DD-PBE0 on HSE06 geometries gives the V_{N}-V_{B} complex in hexagonal BN (at the measured lattice, charge -1, spin 1/2, about C2v symmetry, nucleus: B with 3 N at 1.40 to 1.50 Å, 1.4 Å from the atom with the most spin, mean of 2 alike) an isotropic hyperfine parameter a for ¹¹B of 13.0 MHz, a b(¹¹B) (A∥ = a + 2b) of 5.28 MHz, an e²qQ/h for ¹¹B of 3.43 MHz and a Voronoi atomic spin population ρ of 0.012 electrons.